Si2H6 on O-precovered Ru(10-15) (8.9 O/nm²), in-plane cell area 1.35 nm² by rev-vdW-DF2 (remark: this method missed its lab check on clean surfaces; it may split as it lands; the search may have missed a lower arrangement of the layer) → adsorption energy ΔE_ads (exothermic negative) -1.15 eV
Cp adsorbed on Mo/Si-terminated tetragonal MoSi2(110) by RPBE//rev-vdW-DF2 (remark: the same calculation in rev-vdW-DF2 missed its lab check) → ΔE_form (ref. CH4(g) and H2(g)) 6.64 eV
gas-phase silylation Sc(Me-amd)3 + SiH4 → Sc(Me-amd)2(SiH3) + HMe-amd, HMe-amd: N,N'-dimethylacetamidine, Me-amd: N,N'-dimethylacetamidinate by ωB97M-V//ωB97X-D3(BJ) (remark: not checked against measurements) → ΔH of reaction at 298 K 174.0 kJ mol⁻¹, ΔGr at 1 bar and 100 °C 144.2 kJ mol⁻¹, ΔGr at 1 bar and 200 °C 135.7 kJ mol⁻¹, ΔGr at 1 bar and 300 °C 127.0 kJ mol⁻¹, ΔGr at 1 bar and 400 °C 118.3 kJ mol⁻¹
adsorbate-free (111) surface of CoSi2 with Si/Co/Si as its top three atomic layers, I atom (bonded to Co and Si of the surface) of reacted HfI4 (split into HfI3 (on Co and Si) and I (on Co and Si)), at a coverage of 0.91/nm² by r2SCAN ΔSCF on r2SCAN+rVV10 geometries (remark: not checked against measurements; other products may be lower) → I 3d5/2 binding energy shift relative to I bonded to Hf in gas-phase HfI4 (work function of the adsorbate-free surface added) -1.74 eV, I 3d5/2 BE shift, initial-state part (adsorbate-free surface WF added, reference: I bonded to Hf in gas-phase HfI4) 0.80 eV, electronic relaxation part of the work-function-corrected iodine 3d5/2 XPS shift vs. I attached to Hf in HfI4 vapour (Φ of the adsorbate-free surface added) -2.54 eV
amorphous Ga-Zn mixed oxide with a molar Ga-to-Zn ratio of 2:1, O atom (bonded to 2 Ga and 1 Zn; 2.59 Å from the defect) at interstitial H (charge -1; as a hydroxyl; nearest metals Ga at 2.2 Å, Ga at 2.2 Å, Zn at 2.4 Å, Ga at 2.9 Å and Ga at 3.1 Å) by HSE06 on r2SCAN geometries (remark: such values missed their lab check; a learned potential made the glass; metals trap two of the electrons) → ¹⁷O quadrupole coupling constant (C_Q) 5.19 MHz
amorphous In-Ga mixed oxide with a molar In-to-Ga ratio of 2:1, O atom (of a hydroxyl; neighbours In at 2.20 Å (which has 6 O), In at 2.20 Å (7 O), In at 2.48 Å (6 O); H at 0.989 Å; 0.99 Å from the defect) at interstitial H (charge +1; as a hydroxyl; nearest metals In at 2.5 Å, In at 2.6 Å, Ga at 2.6 Å, In at 3.0 Å and In at 3.3 Å) by LAK ΔSCF on r2SCAN geometries (remark: a learned potential made the glass; without the cell's charged background, about 0.2 eV higher per unit of positive charge) → O 1s core-level binding energy shift relative to the O average in the defect-free film 1.43 eV
AlN(10-10) with coadsorbed OH (one on each surface Al) and H (one on each surface N), etch step *Al + *OH + HF(g) + NH3(g) → *Al-F + H2O(g) + NH3(g) (HF turning OH into H2O, with NH3 as the proton's relay), simulation cell of 0.93 nm² by RPBE//r2SCAN+rVV10 (remark: not checked against measurements; a higher saddle may lie on the way; the saddle covers only a later part of the step; the surface is metastable, as it has a lower form) → Ea from the start of the path 0.62 eV, transition-state energy minus the sum of the isolated reactant energies -0.03 eV, overall activation energy (maximum energy rise from any state to any later state, desorption included) 0.62 eV
low quartz (silica), S–Zr complex (S_O–Zr_Si), spin magnetic moments of 0 and 1 μB in charge states +2 and +1, respectively, metastable in charge state +2 by r2SCAN (remark: it has rearranged away from the named sites; such energies were too low in their lab check) → vertical emission energy for radiative electron capture at charge state +2 3.24 eV, E_abs for hole photoemission to the valence band from q = +2 (vertical) 3.37 eV